crystal  space group  case  theory  result
α′-Ag3In  Pm-3m  +1% uniaxial strain along [111], other dimensions held  AM05  density of electronic states g(E) within roughly 0.2 eV on either side of the Fermi level 0.298 states/eV per atom; avg. Fermi velocity vF 12.15 10⁵ m/s
orthorhombic Pt₂PdSi  Fmmm, No. 69  -  r²SCAN  density of electronic states g(E) within roughly 0.2 eV on either side of the Fermi level 0.227 states/eV per atom
tetragonal TiVGe  I4/mmm, No. 139  +1% strain along [100], no Poisson relaxation  LDA  density of electronic states g(E) within roughly 0.2 eV on either side of the Fermi level 0.607 states/eV per atom
AgCu5  P4/mmm  +1.5% uniaxial strain along [110]  r²SCAN+SOC  density of electronic states g(E) within roughly 0.2 eV on either side of the Fermi level 0.290 states/eV per atom; total energy per atom referenced to zero strain 0.769 meV/atom; uniaxial stress σ (positive in tension) 1.000 GPa